According to r2SCANh, Zr2Rh2AsP (space group P-4m2) (remark: doubtful: it includes the strain energy of another functional's geometry) has an E_mix (ref. ZrRhAs and ZrRhP, both F-43m) of 4.491 meV/atom.
According to hybrid DFT (HSE06), Zr4Rh4AsP3 (space group P-43m) (remark: doubtful: it includes the strain energy of another functional's geometry) has an E_mix (ref. ZrRhAs and ZrRhP, both F-43m) of 3.838 meV/atom.